Calculated properties

substitutional B on the Si sublattice with added H, close to the interface of SiO2 on Si(001) (model 3), distance from interface 1 into the Si: 7.7 Å | HISS (remark: one site in one model; one charge is only metastable; the same calculation in HSE06 missed its lab check) | thermodynamic transition level ε(0/-1) relative to the Si valence band maximum: 1.59 eV
a Si vacancy near the interface of Si4O5N2 on Si(001), 2.1 Å into the Si from interface 1, at a site bonded to 4 Si | HISS (remark: one site in one model; a nearby site is lower; a lower state of another sort isn't counted; a broken-symmetry spin state; the same calculation in HSE06 missed its lab check) | thermodynamic transition level ε(+1/0) relative to the Si valence band maximum: 0.47 eV | thermodynamic transition level ε(0/-1) relative to the Si valence band maximum: 1.14 eV